reaction MeCpH* → (MeCp)* + H* on Si-terminated PtSi(011) (axes b < a < c), MeCpH: 1-methylcyclopentadiene / r2SCAN+rVV10//rev-vdW-DF2 (remark: the same calculation in rev-vdW-DF2 missed its lab check) / transition-state energy relative to the adsorbed reactant 1.40 eV / transition-state energy referenced to the vapour-phase reactant -1.17 eV
Co at the Ru/TiN coincidence phase boundary, (0001) plane of Ru against the N-terminated (111) plane of TiN, area per solute 1.01 nm², supercell with 16:13 surface cells, rotation angle 13.9°, in-plane strains in TiN of 0.3% and 0.3% / GGA-PBEsol (remark: the same calculation in r2SCAN missed its lab check; an idealized interface, with no sites tried inside the TiN) / change in Griffith work of interfacial separation per solute atom (Rice-Wang, negative if embrittling), solute on the TiN fracture surface -0.62 eV